Calculated properties

1. Pb₈Te [I4/mmm, No. 139]: r2SCAN ρλ along the worst axis 14.0 ×10⁻¹⁶ Ω m²
2. ZnCu₅Zr₆ [Immm, No. 71]: r2SCAN ρλ along the worst axis 18.4 ×10⁻¹⁶ Ω m², transport spin polarisation -44 %
3. GaAu₂Sb [R3m, No. 160]: r2SCAN ρλ along the worst axis 12.2 ×10⁻¹⁶ Ω m²
4. Ga₃Au₄Y₂Ge [P4̄m2, No. 115]: r2SCAN ρλ along the worst axis 15.0 ×10⁻¹⁶ Ω m²
5. CoNiSe₂ [P4̄m2, No. 115]: r2SCAN+rVV10 ρλ along the worst axis 102 ×10⁻¹⁶ Ω m², transport spin polarisation 6 %
6. CuV₂Ti [P4mm, No. 99]: r2SCAN ρλ along the worst axis 20.1 ×10⁻¹⁶ Ω m²
7. SrCuIn [P21/m]: r2SCAN ρλ along the worst axis 37.0 ×10⁻¹⁶ Ω m²
8. In₂IrCo₂Sc₅ [P4/mbm, No. 127]: r2SCAN ρλ along the worst axis 29.3 ×10⁻¹⁶ Ω m²
9. Bi₂Pd₂Ba [P4/nmm, No. 129]: r2SCAN+rVV10 ρλ along the worst axis 71.4 ×10⁻¹⁶ Ω m²
10. Ca12MgZn5 [Immm]: r2SCAN ρλ along the worst axis 29.3 ×10⁻¹⁶ Ω m²
11. SnNb4Se8 [C2/m]: r2SCAN+rVV10 ρλ along the worst axis 208 ×10⁻¹⁶ Ω m²
12. FeWB [P6̄2m, No. 189]: r2SCAN ρλ along the worst axis 37.6 ×10⁻¹⁶ Ω m²
13. AuY₅Se₄ [I4/m, No. 87]: r2SCAN ρλ along the worst axis 78.4 ×10⁻¹⁶ Ω m²
14. MgPd9Zn2 [P4/mmm]: r2SCAN ρλ along the worst axis 9.66 ×10⁻¹⁶ Ω m²
15. GaInBa₂ [Amm2, No. 38]: r2SCAN ρλ along the worst axis 67.3 ×10⁻¹⁶ Ω m²
16. AlZn₂PdRh₂Zr₃ [Amm2, No. 38]: r2SCAN ρλ along the worst axis 20.1 ×10⁻¹⁶ Ω m²